First-principles data

Task: estimate the HSE06 ΔSCF on r2SCAN geometries result for an In atom (neighbours O at 2.13, 2.13, 2.14, 2.16, 2.17 and 2.35 Å; nearest metal Ga at 2.98 Å; 2.5 Å from the defect) at interstitial H (charge +1; as a hydroxyl; nearest metals In at 2.5 Å, In at 2.5 Å, In at 2.6 Å, In at 3.1 Å and Ga at 3.3 Å) in amorphous 3:2:1 indium-gallium-zinc oxide (remark: not checked against measurements; a learned potential made the glass; without the cell's charged background, about 0.2 eV higher per unit of positive charge).
Answer: ΔBE(In 3d) relative to the In mean in the defect-free film 0.03 eV

Q: What does ωB97M-V//ωB97X-D3(BJ) give for gaseous NiF(iPr-amd) (name: (N,N'-diisopropylacetamidinato)fluoronickel) (remark: the singlet is spin-contaminated, so the true gap may differ much)?
A: The singlet–triplet electronic energy gap (E_S − E_T) is 0.39 eV.

Q: What does r2SCAN+rVV10 give for a single Co adatom on a MoSe2 monolayer?
A: The nearest-neighbour distance to Se at the preferred adsorption site is 2.21 Å, the perpendicular height over the clean surface's highest atom, in the most favorable site is 0.99 Å, the Bader charge q in the most favorable site is 0.39 e and the adatom local spin magnetic moment, magnitude, by Hirshfeld analysis at the energetically most favorable site is 1.28 μB.

Q: What does r2SCAN+rVV10 give for an MFM capacitor at V = 0 (film: Pca21 HfO2 (001), both electrodes: Mo (110)) (8 cation planes thick, bcc Mo strained to fit the film, abrupt single-domain model, polarization counted from cubic fluorite, with 1/2 O removed and 1/2 N added for each outermost cation at its top interface, polarized toward the top interface, planes counted from the interface that the polarization points away from) (remark: not checked against measurements)?
A: The mean net Bader charge on the cations of cation layer 7 is 2.64 e and the mean net Bader charge on the cations of cation layer 8 is 2.24 e.

Q: What does DD-PBE0 on HSE06 geometries give for a Hf–O defect pair (Hf_Si–O_i) in α-quartz SiO2 (charge +2, spin 1, about C1 symmetry, nucleus: Si with 4 O at 1.56 to 1.90 Å, 2.73 Å from the atom with the most spin) (remark: the isotropic part lacks core polarization)?
A: The isotropic hyperfine interaction with the ²⁹Si nucleus is -10.7 MHz and the A_dip(²⁹Si) (A∥ = A_iso + 2A_dip) is -2.77 MHz.

Q: What does LAK on r2SCAN geometries give for an O atom (bonded to 3 In; 2.79 Å from the defect) at an O vacancy holding two H (charge +2; as one H on metal and a hydroxyl; the missing O was bonded to 4 In; nearest metals In at 2.1 Å, In at 2.3 Å, In at 2.5 Å, In at 2.6 Å and Ga at 3.3 Å) in amorphous 4:1:1 indium-gallium-zinc oxide (remark: such values missed their lab check; a learned potential made the glass)?
A: The ¹⁷O NMR quadrupolar coupling parameter C_Q is 5.64 MHz.

Task: estimate the r2SCAN+rVV10 result for the band of the skeletal bend at N bonded to two C and two Ru (mixed with the antisymmetric Ru-N stretch of N bonded to two C and two Ru; the 2nd highest in wavenumber of 3 such; one mode per cell) at the reacting site before the step NMe2* → MeN=CH2* + H* (earlier: NMe2 is adsorbed alone) on clean Ru(0001) (slab model with a cell area of 1.0 nm²) (remark: such values missed their lab check in r2SCAN+rVV10).
Answer: harmonic frequency ω 414 1/cm and harmonic vibrational frequency upon H-to-D isotopic substitution 374 1/cm

Task: estimate the r2SCAN-D4//ωB97X-D3(BJ) result for the precursor complex in the gas-phase ligand metathesis of RhF6 with In(CH3)3 giving Rh(CH3)F5 and In(CH3)2F (quartet electronic state) (remark: not checked against measurements).
Answer: enthalpy change from the free reactants at 298 K -275.1 kJ mol⁻¹

Q: What does HISS give for one H₂O impurity, intact or dissociated to a hydroxyl pair, in a-Ga-Zn-O (Ga:Zn = 5:1) (at a site beside a void where it rests at charge 0 as a whole molecule, with O bonded to Ga at 1.96 Å) (remark: a learned potential made the glass; not checked against measurements, and a related check on crystals missed; one site in one model)?
A: The energy of two hydroxyls relative to the intact molecule is 0.44 eV.

Q: What does GGA-PBEsol give for defect-free bcc Mo (strained in tension perpendicular to (431) at 0 K, lateral lattice vectors frozen, shear not allowed, minimal cell and hence no slip, tensile stress > 0)?
A: The stress along the loading direction at 31.5% strain is 45.7 GPa, the stress along the loading direction at 33% strain is 45.7 GPa, the stress along the loading direction at 36% strain is 45.2 GPa and the stress along the loading direction at 39% strain is 44.4 GPa.

Task: estimate the r2SCAN+rVV10 result for the reaction Ta-O + H2S → Ta-SH + H-O of one molecule with one Ta-O bond in Ta2O5 (amorphous) (one representative site, d(Ta–O) = 1.9 Å, ∠Ta–O–Ta = 141°, attacked Ta bound to 6 O, leaving O to 2 Ta) (remark: a learned potential made the glass; other bonds change too; the attacked bond doesn't fully break).
Answer: ZPE correction to the barrier measured from the separated reactants (free gas and empty glass) 0.05 eV and zero-point energy correction to the reaction energy (relative to the free gas and the empty glass) 0.20 eV

Task: estimate the harmonic transition-state theory on rev-vdW-DF2 result for the elementary step O3* → O2* + O* on O-covered Ir(211) with 9.1 preadsorbed O atoms per nm² (periodic surface cell of 1.09 square nanometres) (remark: this method missed its lab check on clean surfaces' barriers; the layer has a lower arrangement that the search missed; the layer rearranges into a higher form than its reference, and a lower one may exist; the search may have missed a lower arrangement of the layer; any barrier to entering the layer is left out; no saddle, as the path falls straight to the products).
Answer: log10 of the reactive sticking coefficient at 300 °C, neglecting site blocking by the layer 0.0

Q: What does optB88-vdW//rev-vdW-DF2 give for (CH3)3CNH2 on Rh(111) with 3.0 preadsorbed PF3 per nm² (periodic surface cell of 1.01 square nanometres) (remark: the same calculation in rev-vdW-DF2 missed its lab check on clean surfaces)?
A: The E_ads (negative if bound) is -1.84 eV and the change in adsorption energy relative to the clean surface (positive = weaker binding) is -0.33 eV.

Task: estimate the HSE06 on r2SCAN geometries result for interstitial Li at the Ga core of the perfect 60° dislocation in GaAs (space group F-43m) (Burgers vector 1/2⟨110⟩, line along ⟨110⟩, glide plane (111), core structure: glide set, with a 5/7 ring and a single period, one defect per 16.0 Å of line) (remark: the same calculation in r2SCAN missed its lab check in Si; includes the potential of a charged line, which depends on the cell).
Answer: defect–dislocation binding energy at E_F = E_V + 0.17 eV, positive for attraction 0.03 eV and defect–dislocation binding energy at E_F = E_V + 1.08 eV, positive for attraction 0.58 eV

Q: What does optB88-vdW//rev-vdW-DF2 give for Al(iPr-amd)(CH3)* → Al(CH3)* + iPr-amd* on NiAl(100) (Al-terminated) (iPr-amd: N,N'-diisopropylacetamidinate) (remark: this method puts whole depositions too far uphill)?
A: The ΔE_rxn (species adsorbed separately) is -0.40 eV.

Task: estimate the r2SCAN+rVV10 result for polar orthorhombic (Pca21) ZrO2 with Y on 6.25% of the cation sites and W on 3.12% of the cation sites (0 GPa, one Zr29Y2WO64 quasirandom supercell, spatially uniform +P to −P switching, tetragonal pathway).
Answer: transition-state cell volume normalised by the number of cation sites 34.34 Å^3 and theoretical band gap (at the transition state) 3.24 eV